First-principles data

Task: estimate the r2SCAN+rVV10 result for the reaction [C6H6N]* + MoO2Cl2 → Cl* + [C6H6N]MoO2Cl at a full inhibitor layer of aniline (bound by aniline + OH* → C6H6N* + H2O; 2.7 per nm²), less one molecule per cell, on a-TiO2 with a surface OH coverage of 4.1 per nm² (simulation cell cross-section 1.46 nm²) (remark: not checked against measurements; one patch of a glass that a learned potential made; the separated products may be too high).
Answer: reaction energy from the separated reactants to the separated products -0.27 eV